Relaxed structures from a DFT study of the reaction O-H* + InCp → O-In* + CpH (first ligand exchange) on hydroxylated rutile SnO2(110), with 4.7 terminal OH and 4.7 bridging OH per nm²

They can include metastable forms and reference structures, such as a clean host or a free molecule. Learned potentials proposed many of the starting structures, and made any amorphous part.

A slab (C5H29InO108Sn48), relaxed in r2SCAN+rVV10 with the first 90 atoms held:
191
Lattice="11.7086 0 0 4.0184 10.9974 0 0 0 32.5" pbc="T T F"
H 0.828 0.143 6.003
H 3.453 1.976 6.006
H 6.062 3.806 6
H 8.692 5.643 6.003
H 11.317 7.475 6.007
H 13.927 9.304 6.001
O 2.922 1.295 6.444
O 5.537 3.125 6.444
O 8.164 4.962 6.444
O 10.786 6.794 6.445
O 13.402 8.622 6.445
O 4.319 10.459 6.444
H 6.565 1.755 6.693
H 9.187 3.588 6.692
H 11.807 5.422 6.694
H 2.718 7.256 6.695
H 5.341 9.089 6.694
H 7.963 10.921 6.693
O 7.095 1.01 7.107
O 9.716 2.843 7.107
O 12.337 4.676 7.109
O 3.249 6.51 7.108
O 5.871 8.343 7.108
O 8.492 10.176 7.108
O 9.669 0.12 8.24
O 12.29 1.953 8.241
O 3.202 3.786 8.242
O 5.824 5.618 8.24
O 8.445 7.452 8.241
O 11.066 9.284 8.242
Sn 2.659 1.777 8.392
Sn 5.279 3.61 8.392
Sn 7.901 5.443 8.391
Sn 10.522 7.275 8.392
Sn 13.143 9.109 8.392
Sn 4.056 10.942 8.392
Sn 8.5 1.793 8.464
Sn 11.122 3.626 8.466
Sn 2.034 5.459 8.466
Sn 4.655 7.292 8.465
Sn 7.277 9.125 8.466
Sn 9.898 10.958 8.466
O 4.719 1.633 8.638
O 7.339 3.466 8.635
O 9.961 5.299 8.638
O 12.582 7.132 8.638
O 3.494 8.965 8.635
O 6.116 10.798 8.637
O 7.262 0.776 9.745
O 9.883 2.609 9.745
O 12.504 4.442 9.746
O 3.417 6.274 9.746
O 6.038 8.107 9.745
O 8.659 9.94 9.746
O 11.658 0.071 10.449
O 5.192 3.738 10.449
O 7.813 5.57 10.449
O 2.571 1.904 10.45
O 10.434 7.403 10.45
O 13.056 9.236 10.45
Sn 1.314 0.911 11.747
O 5.114 1.058 11.712
Sn 3.936 2.744 11.747
O 7.735 2.891 11.712
Sn 6.556 4.577 11.747
O 10.356 4.724 11.713
Sn 9.178 6.41 11.747
O 12.977 6.557 11.713
Sn 11.799 8.243 11.747
O 3.89 8.39 11.713
Sn 14.42 10.076 11.748
O 6.511 10.223 11.714
Sn 7.173 0.904 11.802
Sn 9.794 2.737 11.802
Sn 12.415 4.57 11.802
Sn 3.328 6.403 11.802
Sn 5.949 8.236 11.802
Sn 8.57 10.069 11.802
O 9.226 0.759 11.857
O 11.847 2.592 11.857
O 2.76 4.425 11.858
O 5.381 6.258 11.858
O 8.002 8.091 11.858
O 10.623 9.924 11.857
O 2.657 1.782 13.054
O 5.278 3.615 13.054
O 7.899 5.448 13.054
O 10.52 7.28 13.054
O 13.141 9.114 13.054
O 4.054 10.947 13.054
O 3.277 6.471 13.849
O 7.128 0.969 13.856
O 9.748 2.801 13.857
O 12.364 4.633 13.853
O 5.905 8.309 13.852
O 8.526 10.138 13.856
Sn 11.699 0.016 15.102
O 9.647 0.161 15.084
Sn 2.611 1.848 15.099
O 12.266 1.994 15.08
Sn 5.232 3.682 15.097
O 3.175 3.83 15.074
Sn 7.852 5.514 15.098
Sn 13.705 5.508 15.146
O 5.797 5.665 15.065
Sn 4.624 7.345 15.134
Sn 10.473 7.345 15.098
O 8.418 7.495 15.071
Sn 13.093 9.18 15.096
O 11.039 9.326 15.08
Sn 5.845 0.013 15.161
O 4.667 1.698 15.204
Sn 8.467 1.844 15.162
O 7.289 3.531 15.206
Sn 11.086 3.675 15.16
O 9.908 5.361 15.207
O 12.533 7.195 15.202
O 3.445 9.027 15.21
Sn 7.248 9.177 15.153
O 6.066 10.859 15.212
O 7.204 0.855 16.466
O 9.834 2.686 16.472
O 12.446 4.535 16.466
O 3.363 6.372 16.451
O 5.968 8.198 16.467
O 8.584 10.031 16.476
O 11.642 0.104 17.188
O 2.538 1.946 17.176
O 5.147 3.808 17.167
O 7.759 5.645 17.172
O 10.399 7.45 17.17
O 13.031 9.27 17.173
O 5.058 1.112 18.3
O 7.692 2.948 18.287
O 10.316 4.781 18.325
O 12.947 6.627 18.341
Sn 3.912 2.787 18.441
Sn 6.536 4.608 18.441
Sn 9.15 6.447 18.446
Sn 11.76 8.287 18.439
O 3.853 8.444 18.436
Sn 14.378 10.123 18.438
O 6.448 10.264 18.445
Sn 1.288 0.967 18.453
Sn 7.124 0.974 18.517
Sn 9.752 2.796 18.528
Sn 12.371 4.636 18.515
Sn 3.285 6.452 18.478
Sn 5.922 8.28 18.503
Sn 8.536 10.132 18.53
O 2.739 4.454 18.647
O 9.191 0.791 18.654
O 11.834 2.638 18.675
O 5.35 6.277 18.72
O 7.995 8.128 18.664
O 10.61 9.958 18.657
O 11.674 0.033 19.805
O 2.684 1.755 19.836
O 5.308 3.577 19.823
O 7.925 5.408 19.825
O 10.551 7.247 19.823
O 13.143 9.11 19.832
H 5.842 2.827 20.227
H 8.456 4.66 20.231
H 11.083 6.514 20.238
H 3.202 1.029 20.269
H 13.646 8.418 20.31
O 6.859 1.443 20.473
O 9.475 3.254 20.483
O 12.198 5.125 20.489
O 3.041 6.687 20.537
O 8.389 10.61 20.505
O 5.806 8.258 20.556
H 4.246 10.554 20.612
H 2.344 6.062 20.817
H 6.275 0.776 20.866
H 8.906 2.584 20.889
H 11.711 4.437 20.963
H 5.869 9.084 21.065
H 8.212 9.836 21.051
In 4.938 6.665 21.772
H 14.486 10.489 22.232
H 1.353 0.181 22.553
C 15.26 9.862 22.656
C 4.934 10.223 22.818
C 3.359 8.612 23.214
H 14.127 8.086 23.3
C 5.585 9.188 23.474
C 4.625 8.153 23.724
H 6.619 9.171 23.787
H 4.74 7.382 24.475

A slab (C5H29InO108Sn48), relaxed in r2SCAN+rVV10 with the first 90 atoms held:
191
Lattice="11.7086 0 0 4.0184 10.9974 0 0 0 32.5" pbc="T T F"
H 0.828 0.143 6.004
H 3.453 1.976 6.006
H 6.062 3.806 6
H 8.692 5.643 6.003
H 11.317 7.475 6.007
H 13.927 9.304 6.001
O 2.922 1.295 6.444
O 5.537 3.125 6.444
O 8.164 4.962 6.444
O 10.786 6.794 6.445
O 13.402 8.622 6.445
O 4.319 10.459 6.444
H 6.565 1.755 6.693
H 9.187 3.588 6.692
H 11.807 5.422 6.694
H 2.718 7.256 6.695
H 5.341 9.089 6.694
H 7.963 10.921 6.693
O 7.095 1.01 7.107
O 9.716 2.843 7.107
O 12.337 4.676 7.109
O 3.249 6.51 7.108
O 5.871 8.343 7.108
O 8.492 10.176 7.108
O 9.669 0.12 8.24
O 12.29 1.953 8.241
O 3.202 3.786 8.242
O 5.824 5.619 8.24
O 8.445 7.452 8.241
O 11.066 9.284 8.242
Sn 2.659 1.777 8.392
Sn 5.279 3.61 8.392
Sn 7.901 5.443 8.391
Sn 10.522 7.275 8.392
Sn 13.143 9.109 8.392
Sn 4.056 10.942 8.392
Sn 8.5 1.793 8.464
Sn 11.122 3.626 8.466
Sn 2.034 5.459 8.466
Sn 4.655 7.292 8.465
Sn 7.277 9.125 8.466
Sn 9.898 10.958 8.466
O 4.719 1.633 8.638
O 7.339 3.466 8.635
O 9.961 5.299 8.638
O 12.582 7.132 8.639
O 3.494 8.965 8.635
O 6.116 10.798 8.637
O 7.262 0.776 9.745
O 9.883 2.609 9.745
O 12.504 4.442 9.746
O 3.417 6.274 9.745
O 6.038 8.107 9.745
O 8.659 9.94 9.746
O 11.658 0.071 10.449
O 2.571 1.904 10.45
O 5.192 3.738 10.449
O 7.813 5.571 10.449
O 10.434 7.403 10.45
O 13.055 9.236 10.45
Sn 1.314 0.911 11.747
O 5.114 1.058 11.712
Sn 3.936 2.744 11.747
O 7.735 2.891 11.712
Sn 6.556 4.577 11.747
O 10.356 4.724 11.713
Sn 9.178 6.41 11.747
O 12.977 6.557 11.713
Sn 11.799 8.243 11.747
O 3.89 8.39 11.713
Sn 14.42 10.076 11.748
O 6.511 10.223 11.714
Sn 7.173 0.905 11.802
Sn 9.794 2.737 11.802
Sn 12.415 4.57 11.802
Sn 3.328 6.403 11.802
Sn 5.949 8.236 11.802
Sn 8.57 10.069 11.803
O 9.226 0.759 11.857
O 11.847 2.592 11.857
O 2.76 4.425 11.858
O 5.381 6.258 11.858
O 8.002 8.091 11.858
O 10.623 9.924 11.857
O 2.657 1.782 13.054
O 5.278 3.615 13.054
O 7.899 5.448 13.054
O 10.52 7.281 13.055
O 13.141 9.114 13.055
O 4.054 10.947 13.054
O 7.127 0.982 13.862
O 9.753 2.802 13.867
O 12.378 4.626 13.866
O 3.288 6.458 13.867
O 5.9 8.298 13.865
O 8.514 10.139 13.861
Sn 5.847 0.012 15.132
Sn 11.69 0.011 15.1
O 9.634 0.163 15.1
Sn 2.605 1.837 15.078
O 12.262 1.99 15.105
Sn 5.246 3.682 15.08
Sn 7.857 5.517 15.101
O 5.803 5.662 15.1
Sn 10.476 7.347 15.098
O 8.419 7.501 15.103
Sn 13.095 9.177 15.101
O 11.039 9.333 15.095
Sn 8.471 1.849 15.162
O 7.297 3.531 15.221
Sn 11.087 3.675 15.17
O 3.187 3.818 15.153
O 9.913 5.363 15.226
Sn 13.712 5.51 15.165
O 12.533 7.195 15.232
Sn 4.623 7.342 15.168
O 3.441 9.025 15.227
Sn 7.234 9.173 15.16
O 6.059 10.855 15.224
O 4.668 1.699 15.255
O 7.159 0.895 16.497
O 9.809 2.689 16.512
O 12.455 4.51 16.487
O 3.372 6.352 16.498
O 5.975 8.204 16.506
O 8.59 10.078 16.484
O 11.613 0.112 17.197
O 2.537 1.887 17.183
O 5.233 3.771 17.189
O 7.784 5.605 17.197
O 10.381 7.476 17.184
O 13.013 9.314 17.196
Sn 3.857 2.865 18.301
O 10.305 4.772 18.328
O 12.927 6.619 18.316
Sn 11.773 8.279 18.444
O 3.855 8.454 18.383
O 6.503 10.3 18.426
Sn 1.264 0.929 18.462
Sn 7.171 0.938 18.52
O 7.657 2.919 18.495
Sn 6.556 4.637 18.489
Sn 12.352 4.651 18.523
Sn 9.161 6.445 18.459
Sn 3.271 6.493 18.54
Sn 8.544 10.053 18.501
Sn 14.39 10.113 18.48
Sn 9.766 2.797 18.564
Sn 5.907 8.291 18.558
O 5.036 1.155 18.695
O 11.855 2.622 18.731
O 2.724 4.479 18.7
O 7.973 8.093 18.679
O 10.599 9.961 18.682
O 9.216 0.792 18.764
O 5.354 6.277 18.77
O 10.556 7.248 19.836
O 2.741 1.852 19.89
O 5.189 3.558 19.905
O 7.942 5.411 19.872
O 13.151 9.08 19.861
O 4.095 10.911 19.871
H 8.479 4.675 20.282
H 11.087 6.515 20.257
H 13.671 8.34 20.28
H 4.631 10.174 20.279
H 2.272 2.431 20.523
O 9.594 3.308 20.537
H 4.733 4.197 20.481
O 12.128 5.069 20.507
O 2.984 6.85 20.524
O 5.738 8.809 20.535
O 8.412 10.246 20.59
O 6.939 1.045 20.654
H 2.314 6.226 20.842
H 11.495 4.433 20.877
H 7.576 9.833 20.879
H 7.277 0.216 21.022
In 4.808 1.305 20.975
H 9.136 2.611 21.022
H 5.28 8.118 21.031
H 2.22 4.594 22.52
C 2.685 3.635 22.703
H 0.899 2.281 22.782
C 1.974 2.395 22.846
C 4.028 3.395 22.835
H 4.824 4.128 22.841
C 4.22 1.956 23.02
C 2.875 1.386 23.071
H 2.651 0.342 23.241
H 5.027 1.568 23.638

A slab (C5H29InO108Sn48), relaxed in r2SCAN+rVV10 with the first 90 atoms held:
191
Lattice="11.7086 0 0 4.0184 10.9974 0 0 0 32.5" pbc="T T F"
H 0.828 0.143 6.004
H 3.453 1.976 6.006
H 6.062 3.806 6
H 8.692 5.643 6.003
H 11.317 7.475 6.007
H 13.927 9.304 6.001
O 2.922 1.295 6.444
O 5.537 3.125 6.444
O 8.164 4.962 6.444
O 10.786 6.794 6.445
O 13.402 8.622 6.445
O 4.319 10.459 6.444
H 6.565 1.755 6.693
H 9.187 3.588 6.692
H 11.807 5.422 6.694
H 2.718 7.256 6.695
H 5.341 9.089 6.694
H 7.963 10.921 6.693
O 7.095 1.01 7.107
O 9.716 2.843 7.107
O 12.337 4.676 7.109
O 3.249 6.51 7.108
O 5.871 8.343 7.108
O 8.492 10.176 7.108
O 9.669 0.12 8.24
O 12.29 1.953 8.241
O 3.202 3.786 8.242
O 5.824 5.619 8.24
O 8.445 7.452 8.241
O 11.066 9.284 8.242
Sn 2.659 1.777 8.392
Sn 5.279 3.61 8.392
Sn 7.901 5.443 8.391
Sn 10.522 7.275 8.392
Sn 13.143 9.109 8.392
Sn 4.056 10.942 8.392
Sn 8.5 1.793 8.464
Sn 11.122 3.626 8.466
Sn 2.034 5.459 8.466
Sn 4.655 7.292 8.465
Sn 7.277 9.125 8.466
Sn 9.898 10.958 8.466
O 4.719 1.633 8.638
O 7.339 3.466 8.635
O 9.961 5.299 8.638
O 12.582 7.132 8.639
O 3.494 8.965 8.635
O 6.116 10.798 8.637
O 7.262 0.776 9.745
O 9.883 2.609 9.745
O 12.504 4.442 9.746
O 3.417 6.274 9.745
O 6.038 8.107 9.745
O 8.659 9.94 9.746
O 11.658 0.071 10.449
O 2.571 1.904 10.45
O 5.192 3.738 10.449
O 7.813 5.571 10.449
O 10.434 7.403 10.45
O 13.055 9.236 10.45
Sn 1.314 0.911 11.747
O 5.114 1.058 11.712
Sn 3.936 2.744 11.747
O 7.735 2.891 11.712
Sn 6.556 4.577 11.747
O 10.356 4.724 11.713
Sn 9.178 6.41 11.747
O 12.977 6.557 11.713
Sn 11.799 8.243 11.747
O 3.89 8.39 11.713
Sn 14.42 10.076 11.748
O 6.511 10.223 11.714
Sn 7.173 0.905 11.802
Sn 9.794 2.737 11.802
Sn 12.415 4.57 11.802
Sn 3.328 6.403 11.802
Sn 5.949 8.236 11.802
Sn 8.57 10.069 11.803
O 9.226 0.759 11.857
O 11.847 2.592 11.857
O 2.76 4.425 11.858
O 5.381 6.258 11.858
O 8.002 8.091 11.858
O 10.623 9.924 11.857
O 2.657 1.782 13.054
O 5.278 3.615 13.054
O 7.899 5.448 13.054
O 10.52 7.281 13.055
O 13.141 9.114 13.055
O 4.054 10.947 13.054
O 7.121 0.962 13.859
O 9.757 2.807 13.86
O 12.375 4.64 13.866
O 3.282 6.476 13.868
O 5.897 8.305 13.87
O 8.518 10.129 13.866
Sn 11.706 0.022 15.08
O 9.645 0.163 15.108
Sn 2.614 1.848 15.104
Sn 8.468 1.846 15.123
O 12.267 2.003 15.094
Sn 5.23 3.682 15.1
O 3.177 3.828 15.109
Sn 7.854 5.512 15.1
O 5.802 5.659 15.117
Sn 10.471 7.342 15.1
O 8.417 7.492 15.111
Sn 13.086 9.175 15.076
O 11.03 9.328 15.093
Sn 5.835 0.005 15.156
O 4.673 1.696 15.233
O 7.291 3.525 15.234
Sn 11.098 3.684 15.158
O 9.909 5.357 15.232
Sn 13.71 5.513 15.171
O 12.528 7.196 15.22
Sn 4.622 7.344 15.175
Sn 7.24 9.175 15.173
O 6.066 10.863 15.225
O 3.439 9.037 15.267
O 7.212 0.881 16.477
O 9.807 2.691 16.487
O 12.423 4.544 16.509
O 3.361 6.35 16.496
O 5.991 8.19 16.504
O 8.583 10.056 16.513
O 11.641 0.175 17.175
O 2.542 1.952 17.203
O 5.175 3.757 17.207
O 7.808 5.578 17.214
O 10.39 7.447 17.193
O 12.966 9.295 17.159
O 12.928 6.647 18.348
O 3.856 8.429 18.297
Sn 14.43 10.055 18.285
O 6.435 10.295 18.409
Sn 1.285 0.982 18.487
Sn 7.108 0.954 18.482
O 5.087 1.15 18.467
Sn 3.884 2.807 18.475
Sn 9.773 2.82 18.498
O 7.707 2.936 18.546
Sn 6.514 4.628 18.455
O 10.277 4.783 18.478
Sn 3.282 6.461 18.544
Sn 9.142 6.479 18.471
Sn 11.747 8.292 18.463
Sn 12.372 4.664 18.559
Sn 5.906 8.301 18.552
Sn 8.507 10.146 18.564
O 11.827 2.646 18.717
O 2.733 4.472 18.716
O 5.352 6.288 18.723
O 7.975 8.138 18.75
O 10.59 9.959 18.679
O 9.236 0.738 18.777
O 2.675 1.76 19.879
O 5.262 3.653 19.881
O 7.877 5.461 19.896
O 10.543 7.266 19.869
O 13.198 9.19 19.85
O 15.625 10.947 19.875
H 3.205 1.024 20.29
H 11.07 6.526 20.282
H 13.725 8.43 20.256
H 5.727 2.977 20.398
H 4.432 10.242 20.351
O 12.194 5.151 20.532
H 7.43 6.089 20.483
O 2.996 7.01 20.498
O 5.601 8.68 20.524
O 8.337 10.595 20.548
O 7.205 0.969 20.608
O 9.723 2.668 20.615
H 6.518 0.357 20.926
H 2.421 6.345 20.908
H 4.941 8.052 20.856
In 9.342 0.548 20.986
H 9.031 3.253 20.954
H 11.82 4.412 21.027
H 7.814 9.911 20.989
H 14.55 8.758 22.517
C 14.766 9.769 22.832
H 5.231 9.783 22.999
C 13.765 10.821 23.02
C 4.287 10.301 23.1
H 12.776 10.59 23.411
C 11.825 0.675 23.501
C 10.498 0.997 23.497
H 0.928 1.342 23.755
H 10.054 1.939 23.785

A slab (C5H29InO108Sn48), relaxed in r2SCAN+rVV10 with the first 90 atoms held:
191
Lattice="11.7086 0 0 4.0184 10.9974 0 0 0 32.5" pbc="T T F"
H 0.828 0.143 6.004
H 3.453 1.976 6.006
H 6.062 3.806 6
H 8.692 5.643 6.003
H 11.317 7.475 6.007
H 13.927 9.304 6.001
O 2.922 1.295 6.444
O 5.537 3.125 6.444
O 8.164 4.962 6.444
O 10.786 6.794 6.445
O 13.402 8.622 6.445
O 4.319 10.459 6.444
H 6.565 1.755 6.693
H 9.187 3.588 6.692
H 11.807 5.422 6.694
H 2.718 7.256 6.695
H 5.341 9.089 6.694
H 7.963 10.921 6.693
O 7.095 1.01 7.107
O 9.716 2.843 7.107
O 12.337 4.676 7.109
O 3.249 6.51 7.108
O 5.871 8.343 7.108
O 8.492 10.176 7.108
O 9.669 0.12 8.24
O 12.29 1.953 8.241
O 3.202 3.786 8.242
O 5.824 5.619 8.24
O 8.445 7.452 8.241
O 11.066 9.284 8.242
Sn 2.659 1.777 8.392
Sn 5.279 3.61 8.392
Sn 7.901 5.443 8.391
Sn 10.522 7.275 8.392
Sn 13.143 9.109 8.392
Sn 4.056 10.942 8.392
Sn 8.5 1.793 8.464
Sn 11.122 3.626 8.466
Sn 2.034 5.459 8.466
Sn 4.655 7.292 8.465
Sn 7.277 9.125 8.466
Sn 9.898 10.958 8.466
O 4.719 1.633 8.638
O 7.339 3.466 8.635
O 9.961 5.299 8.638
O 12.582 7.132 8.639
O 3.494 8.965 8.635
O 6.116 10.798 8.637
O 7.262 0.776 9.745
O 9.883 2.609 9.745
O 12.504 4.442 9.746
O 3.417 6.274 9.745
O 6.038 8.107 9.745
O 8.659 9.94 9.746
O 11.658 0.071 10.449
O 2.571 1.904 10.45
O 5.192 3.738 10.449
O 7.813 5.571 10.449
O 10.434 7.403 10.45
O 13.055 9.236 10.45
Sn 1.314 0.911 11.747
O 5.114 1.058 11.712
Sn 3.936 2.744 11.747
O 7.735 2.891 11.712
Sn 6.556 4.577 11.747
O 10.356 4.724 11.713
Sn 9.178 6.41 11.747
O 12.977 6.557 11.713
Sn 11.799 8.243 11.747
O 3.89 8.39 11.713
Sn 14.42 10.076 11.748
O 6.511 10.223 11.714
Sn 7.173 0.905 11.802
Sn 9.794 2.737 11.802
Sn 12.415 4.57 11.802
Sn 3.328 6.403 11.802
Sn 5.949 8.236 11.802
Sn 8.57 10.069 11.803
O 9.226 0.759 11.857
O 11.847 2.592 11.857
O 2.76 4.425 11.858
O 5.381 6.258 11.858
O 8.002 8.091 11.858
O 10.623 9.924 11.857
O 2.657 1.782 13.054
O 5.278 3.615 13.054
O 7.899 5.448 13.054
O 10.52 7.281 13.055
O 13.141 9.114 13.055
O 4.054 10.947 13.054
O 7.121 0.963 13.859
O 9.757 2.808 13.86
O 12.375 4.64 13.866
O 3.282 6.476 13.868
O 5.896 8.304 13.869
O 8.518 10.129 13.865
Sn 11.706 0.022 15.079
O 9.645 0.164 15.108
Sn 2.614 1.848 15.104
Sn 8.468 1.847 15.124
O 12.267 2.004 15.092
Sn 5.23 3.682 15.1
O 3.177 3.828 15.108
Sn 7.854 5.512 15.1
O 5.802 5.66 15.117
Sn 10.472 7.343 15.1
O 8.417 7.492 15.11
Sn 13.086 9.176 15.077
O 11.03 9.328 15.092
Sn 5.835 0.005 15.156
O 4.672 1.696 15.234
O 7.29 3.526 15.235
Sn 11.097 3.684 15.159
O 9.909 5.357 15.232
Sn 13.71 5.513 15.171
O 12.528 7.196 15.222
Sn 4.622 7.344 15.175
Sn 7.24 9.175 15.171
O 6.066 10.863 15.224
O 3.438 9.038 15.267
O 7.213 0.881 16.477
O 9.807 2.691 16.488
O 12.423 4.544 16.51
O 3.362 6.346 16.495
O 5.992 8.19 16.502
O 8.584 10.055 16.512
O 11.64 0.179 17.172
O 2.539 1.953 17.203
O 5.173 3.758 17.206
O 7.808 5.579 17.214
O 10.39 7.45 17.194
O 12.964 9.298 17.161
O 3.854 8.426 18.283
Sn 14.433 10.055 18.282
O 12.928 6.649 18.353
O 6.436 10.297 18.402
Sn 1.283 0.981 18.488
Sn 7.108 0.955 18.482
O 5.086 1.15 18.467
Sn 3.882 2.807 18.474
Sn 9.772 2.823 18.5
O 7.705 2.937 18.546
Sn 6.513 4.629 18.454
O 10.277 4.786 18.472
Sn 3.283 6.46 18.544
Sn 9.141 6.481 18.471
Sn 5.903 8.303 18.549
Sn 11.747 8.293 18.466
Sn 12.371 4.665 18.56
Sn 8.506 10.146 18.563
O 11.825 2.645 18.723
O 2.73 4.471 18.717
O 5.356 6.291 18.722
O 10.589 9.959 18.679
O 9.24 0.743 18.777
O 7.972 8.138 18.754
O 2.674 1.758 19.879
O 5.26 3.655 19.88
O 7.88 5.459 19.896
O 10.543 7.266 19.87
O 13.199 9.21 19.856
O 15.629 10.922 19.87
H 3.205 1.021 20.289
H 11.071 6.524 20.28
H 13.725 8.467 20.286
H 4.45 10.209 20.326
H 5.725 2.979 20.398
O 12.181 5.149 20.532
H 7.434 6.084 20.485
O 3.02 7.009 20.494
O 5.576 8.705 20.515
O 8.333 10.595 20.547
O 7.205 0.965 20.606
O 9.715 2.69 20.618
H 4.911 8.079 20.844
H 6.519 0.352 20.924
H 9.007 3.268 20.936
H 2.451 6.35 20.92
In 9.343 0.551 20.98
H 11.779 4.416 21.014
H 7.81 9.91 20.986
H 3.961 8.268 23.011
H 13.099 8.896 23.012
C 13.933 9.582 23.045
C 9.795 0.047 23.067
C 3.552 9.267 23.061
C 4.325 10.477 23.14
H 5.405 10.521 23.148
C 11.17 0.551 23.175
H 11.44 1.595 23.246
H 8.981 0.528 23.609

A slab (C5H29InO108Sn48), relaxed in r2SCAN+rVV10 with the first 90 atoms held:
191
Lattice="11.7086 0 0 4.0184 10.9974 0 0 0 32.5" pbc="T T F"
H 0.828 0.143 6.003
H 3.453 1.976 6.006
H 6.062 3.806 6
H 8.692 5.643 6.003
H 11.317 7.475 6.007
H 13.927 9.304 6.001
O 2.922 1.295 6.444
O 5.537 3.125 6.444
O 8.164 4.962 6.444
O 10.786 6.794 6.445
O 13.402 8.622 6.445
O 4.319 10.459 6.444
H 6.565 1.755 6.693
H 9.187 3.588 6.692
H 11.807 5.422 6.694
H 2.718 7.256 6.695
H 5.341 9.089 6.694
H 7.963 10.921 6.693
O 7.095 1.01 7.107
O 9.716 2.843 7.107
O 12.337 4.676 7.109
O 3.249 6.51 7.108
O 5.871 8.343 7.108
O 8.492 10.176 7.108
O 9.669 0.12 8.24
O 12.29 1.953 8.241
O 3.202 3.786 8.242
O 5.824 5.618 8.24
O 8.445 7.452 8.241
O 11.066 9.284 8.242
Sn 2.659 1.777 8.392
Sn 5.279 3.61 8.392
Sn 7.901 5.443 8.391
Sn 10.522 7.275 8.392
Sn 13.143 9.109 8.392
Sn 4.056 10.942 8.392
Sn 8.5 1.793 8.464
Sn 11.122 3.626 8.466
Sn 2.034 5.459 8.466
Sn 4.655 7.292 8.465
Sn 7.277 9.125 8.466
Sn 9.898 10.958 8.466
O 4.719 1.633 8.638
O 7.339 3.466 8.635
O 9.961 5.299 8.638
O 12.582 7.132 8.638
O 3.494 8.965 8.635
O 6.116 10.798 8.637
O 7.262 0.776 9.745
O 9.883 2.609 9.745
O 12.504 4.442 9.746
O 3.417 6.274 9.746
O 6.038 8.107 9.745
O 8.659 9.94 9.746
O 11.658 0.071 10.449
O 5.192 3.738 10.449
O 7.813 5.57 10.449
O 2.571 1.904 10.45
O 10.434 7.403 10.45
O 13.056 9.236 10.45
Sn 1.314 0.911 11.747
O 5.114 1.058 11.712
Sn 3.936 2.744 11.747
O 7.735 2.891 11.712
Sn 6.556 4.577 11.747
O 10.356 4.724 11.713
Sn 9.178 6.41 11.747
O 12.977 6.557 11.713
Sn 11.799 8.243 11.747
O 3.89 8.39 11.713
Sn 14.42 10.076 11.748
O 6.511 10.223 11.714
Sn 7.173 0.904 11.802
Sn 9.794 2.737 11.802
Sn 12.415 4.57 11.802
Sn 3.328 6.403 11.802
Sn 5.949 8.236 11.802
Sn 8.57 10.069 11.802
O 9.226 0.759 11.857
O 11.847 2.592 11.857
O 2.76 4.425 11.858
O 5.381 6.258 11.858
O 8.002 8.091 11.858
O 10.623 9.924 11.857
O 2.657 1.782 13.054
O 5.278 3.615 13.054
O 7.899 5.448 13.054
O 10.52 7.28 13.054
O 13.141 9.114 13.054
O 4.054 10.947 13.054
O 7.123 0.976 13.848
O 9.744 2.808 13.848
O 12.365 4.642 13.848
O 3.277 6.475 13.847
O 5.899 8.308 13.847
O 8.521 10.141 13.848
O 9.642 0.165 15.044
O 12.264 1.998 15.045
O 3.175 3.83 15.044
O 5.795 5.663 15.044
O 8.418 7.497 15.045
O 11.039 9.329 15.043
Sn 11.695 0.02 15.1
Sn 2.608 1.853 15.101
Sn 5.228 3.685 15.101
Sn 7.849 5.518 15.099
Sn 10.471 7.351 15.099
Sn 13.092 9.184 15.1
Sn 5.846 0.013 15.155
O 4.666 1.698 15.192
Sn 8.465 1.846 15.158
O 7.287 3.531 15.191
Sn 11.087 3.679 15.155
O 9.908 5.365 15.191
Sn 13.708 5.512 15.155
O 12.53 7.198 15.191
Sn 4.62 7.344 15.153
O 3.442 9.031 15.19
Sn 7.242 9.178 15.154
O 6.064 10.864 15.189
O 5.987 8.181 16.449
O 7.208 0.849 16.456
O 9.832 2.684 16.452
O 12.454 4.516 16.453
O 3.366 6.349 16.453
O 8.608 10.017 16.454
O 11.608 0.147 17.155
O 2.523 1.978 17.159
O 5.138 3.809 17.159
O 7.759 5.644 17.153
O 10.383 7.481 17.156
O 13.003 9.313 17.155
O 5.066 1.119 18.29
O 7.683 2.953 18.257
O 10.306 4.787 18.262
O 12.928 6.619 18.268
O 3.839 8.452 18.263
O 6.457 10.284 18.26
Sn 1.28 0.962 18.436
Sn 3.902 2.793 18.444
Sn 6.523 4.624 18.435
Sn 9.143 6.457 18.429
Sn 11.769 8.293 18.434
Sn 14.389 10.126 18.435
Sn 7.127 0.976 18.516
Sn 9.743 2.811 18.511
Sn 12.366 4.643 18.51
Sn 3.279 6.474 18.511
Sn 5.896 8.308 18.504
Sn 8.516 10.14 18.511
O 9.204 0.802 18.654
O 11.821 2.636 18.665
O 2.733 4.466 18.668
O 5.356 6.3 18.662
O 7.973 8.129 18.662
O 10.595 9.965 18.679
O 2.685 1.741 19.799
O 5.308 3.579 19.798
O 7.932 5.404 19.788
O 10.555 7.238 19.792
O 13.173 9.077 19.793
O 4.084 10.91 19.794
H 3.21 0.994 20.214
H 5.836 2.842 20.224
H 8.464 4.656 20.203
H 11.085 6.486 20.205
H 13.703 8.333 20.211
H 4.615 10.164 20.207
O 6.919 1.492 20.461
O 9.474 3.3 20.458
O 12.096 5.13 20.459
O 3.027 6.967 20.458
O 5.641 8.798 20.454
O 8.219 10.578 20.467
H 8.92 2.629 20.885
H 11.577 4.443 20.901
H 2.52 6.282 20.915
H 5.119 8.121 20.908
H 7.628 9.913 20.857
H 6.527 0.777 20.982
H 7.603 7.358 21.489
H 9.608 5.84 22.422
C 8.139 7.517 22.412
In 10.252 9.066 22.389
C 9.199 6.717 22.905
H 7.109 9.287 23.293
C 7.88 8.533 23.364
C 9.593 7.236 24.162
C 8.778 8.36 24.445
H 10.367 6.837 24.801
H 8.82 8.963 25.34
